Computed values

HSE06 hybrid DFT run on Al4P2AsSb (Cm), (010) surface, 8.1 Å film finished: E_vac − E_CBM = 4.01 eV
DFT-LDA run on 1T-HfSe2 (P-3m1), sheet, 2 layers finished: E_vac − E_CBM = 5.31 eV